First-principles data

tetragonal Ce2MgGe2 (P4/mbm, #127)
functional: DFT-r2SCAN
maximum spin moment within an atomic sphere: 0.97 μB
total energy of the lowest non-AM ordering minus that of the lowest AM ordering: -42 meV per magnetic atom

tetragonal KNa2Zn2F7 (I4/mmm, #139)
functional: DFT-r2SCAN
average electron effective mass: 0.52 mₑ

monoclinic C13H11N (P21, #4)
functional: r2SCAN+rVV10
2p-projected electron count per C site in the occupied bands: 2.8
occupied C 2p band center relative to the valence band maximum: -5.26 eV
1s-projected electron count per H site in the occupied bands: 0.7
occupied H 1s band center relative to the valence band maximum: -6.32 eV
2p-projected electron count per N site in the occupied bands: 3.7
occupied N 2p band center relative to the valence band maximum: -6.39 eV

orthorhombic LiMgVO4 (Cmcm, #63)
functional: DFT-r2SCAN
average Bader charge of Li: 0.90 e
average Bader charge of Mg: 1.77 e
average Bader charge of V: 2.26 e
average Bader charge of O: -1.23 e

orthorhombic NiMn2O4 (Imma, #74)
functional: r2SCAN+U
average Bader charge of Ni: 1.31 e
average Bader charge of Mn: 1.76 e
average Bader charge of O: -1.21 e

Mg6Cu6Zn (P6/mmm)
functional: DFT-r2SCAN
enthalpy of formation: 0.0 eV/atom

monoclinic KScBr4 (C2/c, #15)
functional: r2SCAN+rVV10
principal EFG component V_zz at the K site: -1.65 ×10²¹ V/m²
K-site field-gradient asymmetry parameter: 0.22
magnitude of e²qQ/h at the K site: 2.41 MHz
max. NQR freq. (K): 1.21 MHz
principal EFG component V_zz at the Sc site: 1.31 ×10²¹ V/m²
Sc-site field-gradient asymmetry parameter: 0.46

orthorhombic La6MgFe2 (Immm, #71)
functional: DFT-r2SCAN
enthalpy of formation: 0.1 eV/atom